TiTaMoAl [F-43m] by r²SCAN (remark: without LO-TO splitting) => highest-frequency Γ mode without LO–TO splitting 332 1/cm
Hg2ZnSeTe2 [I-4m2] by PET-MAD-S 1.6 (machine-learned potential) => softest optical mode frequency at q = 0 (negative if unstable) 26.13 1/cm
RbMg4SbBi2 [P4/mmm] by SevenNet-l3i5 (machine-learned potential) => E_form -0.36 eV atom⁻¹
Pb3SnTe4 [C2/m] by WC (remark: doubtful) => orientationally averaged effective hole mass (harmonic average) 0.102 m_e
MoNi [P4/mmm] by r²SCAN => E_form 0.06 eV atom⁻¹
ZrPt2S5Se [Cm] by r2SCAN+rVV10 => softest optical mode frequency at q = 0 (negative if unstable) 44.32 1/cm
SrAlGaSe4 [Ama2] by SOGGA11 => CBM effective mass 0.68 m_e
NaLaAuSb [F-43m] by WC => orientationally averaged effective hole mass (harmonic average) 0.466 m_e
Fr2AgGaF6 [Fm-3m], (111) biaxial strain, ε_∥ = +1.5%, ε_⊥ = 0 by r²SCAN => strain energy per atom 2.596 meV/atom, average in-plane stress (σ_xx + σ_yy)/2 (tensile > 0) 1.529 GPa
TaTiNb4Si4 [P4/m], (001)-plane biaxial strain: +1% by r²SCAN => softest optical mode frequency at q = 0 (negative if unstable) 105.3 1/cm
tetragonal PdO [P42/mmc] by PET-OMAD-S (machine-learned potential) => modulus of rigidity (Hill average) 33.99 GPa, Young's modulus (Voigt–Reuss–Hill average) 95.48 GPa, elastic modulus C11 212.8 GPa, elastic modulus C12 98.61 GPa, elastic modulus C13 162.7 GPa, elastic modulus C33 325.3 GPa
VAu7 [Fm-3m] by HSE06 => softest optical mode frequency at q = 0 (negative if unstable) 50.19 1/cm
BCl3 [P63/m], at 4 GPa by r2SCAN+D3(BJ) (remark: without LO-TO splitting) => highest-frequency Γ mode without LO–TO splitting 941 1/cm
TiAg [Pm-3m] by WC => total magnetic moment per atom 0.49 μB per atom
YBiO4 [P2/c] by HSE06 (remark: doubtful: this method may have relaxed the cell to another structure than the given one) => theoretical VBM–CBM gap 2.52 eV
TiFeCoGa [F-43m] by WC => DOS within ~0.2 eV of E_F 0.197 states/eV per atom, mean Fermi speed 2.286 10⁵ m/s